With PBEsol, we obtain for a single adatom of Mo on Ru(0001) with one quarter of its top-layer sites taken by Mg (remark: the added element's arrangement is assumed) an energy change upon incorporation by exchange with a surface atom of -1.163 eV.

With r2SCAN+rVV10, we obtain for a single Ru adatom on two layers of pseudomorphic Pd on Mo(110) (remark: the adatom is metastable, as it's lower once it enters or rearranges the surface; the adatom is partly embedded, or the surface buckles under it; probably depends on the cell's size; the added element's arrangement is assumed) an energy change upon incorporation by exchange with a surface atom of -0.210 eV.